Calculated properties

Cu2NiPbO4 (P2/m) / GGA-PBEsol (remark: not the ground state) / formation energy: -0.65 eV/atom